Computed values

compound & case & theory & remark & oxygen-17 quadrupolar coupling C_Q [MHz] \\
\hline
glassy InGaZnO$_{4}$ & O atom (bonded to 2 Ga and 2 Zn; 3.31 Å from the defect) at interstitial H (charge -1; as a hydroxyl; nearest metals Ga at 2.4 Å, Ga at 2.5 Å, Ga at 2.7 Å, In at 2.8 Å and Ga at 2.9 Å) & HSE06 on r2SCAN geometries & such values missed their lab check; a learned potential made the glass; it may ionize in a larger cell; metals trap two of the electrons, and in HSE06 such forms are almost never as stable as charge +1; the sign means little, as η is near 1 & -1.60 \\